{"compound": "alpha-Li7VN4", "method": "r²SCAN", "lattice thermal conductivity in its best direction at 300 K by the Boltzmann equation in r2SCAN [W/(m K)]": 6.41, "free path beyond which half of the heat is carried at 300 K by the Boltzmann equation in r2SCAN [nm]": 12.5, "mean lattice thermal conductivity with one isotope of each element at 300 K by the Boltzmann equation in r2SCAN [W/(m K)]": 5.85, "share of the heat-carrying phonons' scattering that is by four-phonon collisions at 300 K by the Boltzmann equation in r2SCAN [%]": 13}
{"compound": "Y2PdAg", "space_group": "Fm-3m", "method": "GGA-PBEsol", "magnetic moment [μB/atom]": 0.0}
{"compound": "Li2CaCd", "space_group": "Fm-3m", "method": "r²SCAN", "volume [Å³/atom]": 23}
{"compound": "Sr3SiO", "space_group": "Imma", "method": "r²SCAN", "magnetic moment [μB/atom]": 0.0}
{"compound": "CsSbO2", "space_group": "C2/c", "method": "r2SCAN+rVV10", "change of the mean refractive index with pressure [10⁻³ per GPa]": 28.38, "largest stress-optic coefficient [per TPa]": 35.26, "largest acousto-optic figure of merit for longitudinal sound [10⁻¹⁵ s³/kg]": 42.1, "largest Brillouin figure n⁷p²/ρv [10⁻⁹ m² s/kg]": 401.7}
{"compound": "KGa2AsSe2", "space_group": "P-4m2", "method": "r2SCAN+rVV10", "calculated Kane energy of the transition across the least direct gap [eV]": 2.44}
{"compound": "Cs3AuTe2", "space_group": "R-3c", "method": "r2SCAN+rVV10", "formation energy [eV/atom]": -1.0}
{"compound": "Na3Sc7S12", "space_group": "C2/m", "method": "r²SCAN", "magnetic moment [μB/atom]": 0.0}
{"compound": "Sc2Rh4PbBi", "space_group": "P4/mmm", "method": "GGA-PBEsol", "logarithmic mean energy of the phonons that couple [meV]": 12.4, "product of λ and the phonons' mean square energy [meV²]": 69}
{"compound": "anti-NiAs-type RhB", "method": "PBEsol, quasi-harmonic to first order", "mean linear thermal expansion at 300 K by PBEsol [10⁻⁶/K]": 7.5, "mean linear thermal expansion from 300 to 1000 K by PBEsol [10⁻⁶/K]": 8.8, "mean Grüneisen parameter at 300 K by PBEsol": 1.99, "thermal pressure coefficient at 300 K by PBEsol [MPa/K]": 6.54}
{"compound": "La3Mg", "space_group": "Pm-3m", "method": "r²SCAN", "formation energy [eV/atom]": 0.0}
{"compound": "Nb2Ru", "space_group": "P-3m1", "method": "r²SCAN", "volume [Å³/atom]": 16}
{"compound": "SrIn2Se2", "space_group": "R-3m", "method": "DD-r2SCANH with spin-orbit coupling", "excess of the least direct gap over the band gap by DD-r2SCANH [eV]": 0.14}
{"compound": "Tl2PbP4O12", "space_group": "I-4", "method": "HSE", "calculated band gap [eV]": 5.4}
{"compound": "K3NbS4", "space_group": "I-43m", "method": "an independent-particle absorption spectrum (r2SCAN, shifted to HSE06's gap)", "birefringence at 589 nm": 0.000, "refractive index at 589 nm": 2.20, "calculated height of the onset of absorption above the band gap [eV]": 0.00}
{"compound": "K2Si2O5", "space_group": "Cc", "method": "HSE", "calculated band gap [eV]": 6.1}